Simulation summary

r²SCAN ΔSCF on r²SCAN+rVV10 geometries gives a Sn atom (bonded to 4 N) of intact adsorbed Sn(NMe2)4 on Si(100)-(2×1):F with F–Si–Si–F dimers (coverage 0.85 per nm²) (remark: not checked against measurements; at best metastable, as a reacted form is lower) an initial-state part of the Sn 3d5/2 shift (relative to Sn bonded to 4 N in gaseous Sn(NMe2)4) of 2.51 eV.